Simulation summary

Calculations on the ternary skutterudite Ge3Ir2Se3 (10-11) surface (R-3) with DFT-r2SCAN (remark: may be polar) yield a surface energy of 1.0 J/m². Calculations on Pd5Co (C2/m) with DFT-r2SCAN yield an energy of formation of 0.0 eV per atom. With DFT-r2SCAN, we obtain for the In7Mg2 (2-1-11) surface (P-31m) a surface energy of 0.4 J/m². Calculations on Zn2SeS (P-4m2) with PBEsol, with HSE06's band energies yield an acoustic phonons' share of the electrons' resistance, to the nearest 5% of 0.00 %, a momentum relaxation time of electrons of 53 fs, an electron mobility from full matrix elements, along the best axis of 520 cm²/(V s), a size of the Seebeck coefficient with 10¹⁸ electrons per cm³, by that model of 230 μV/K, an electrons' density-of-states mass on HSE06's bands of 0.17 mₑ and an acoustic phonons' share of the holes' resistance, to the nearest 5% of 5 %. Calculations on Fe2MoAl (Fm-3m) with DFT-r2SCAN yield a volume of 13 Å³ per atom. With DFT-r2SCAN, we obtain for the In3Mg2Y (110) surface (Pmmm) a work function of 3.7 eV. With DFT-r2SCAN, we obtain for AlHf3N4 (Pm-3m) a calculated band gap of 0.0 eV. With r2SCANh, we obtain for In2GeTe (I-42d) a calculated band gap of 0.6 eV.